Simulation summary

ScCo2Ga3 (Cmcm); r2SCAN; energy of the cheapest swap of two unlike atoms 0.75 eV
NiAl2 (I4/mmm); r2SCAN; energy of the cheapest swap of two unlike atoms 2.11 eV
Bi2GeTe4 (R-3m), elements: metals; r2SCAN; energy of the cheapest swap of two unlike atoms 0.10 eV
Ca3InN3 (P63/m); r2SCAN; energy of the cheapest swap of two unlike atoms 2.19 eV